First-principles data

1. Rb₂KInI₂Br₂ (P2/m, monoclinic): mTASK (remark: doubtful) direction-averaged hole mass mh (harmonic mean) 1.979 m₀
2. PtZrSe₃Te (P3m1, trigonal): rVV10 ΔHf -0.71 eV/atom
3. HfZr₂S₂Se₄ (P3m1, trigonal), pressure: 6 GPa: r²SCAN+D3(BJ) a-axis length 3.640 Å, c-axis length 17.01 Å, ρ 6.302 g cm⁻³, avg. NN distance rNN 2.590 Å, d_min(Zr–first shell) 2.528 Å, maximum distance from Zr to its first-shell neighbors 2.655 Å
4. CuInTe₂ (R3m, rhombohedral): HSE06 hybrid DFT ΔHf -0.37 eV/atom [experiment: CuInTe2 (I-42d): formation enthalpy = -107.1 kJ/mol]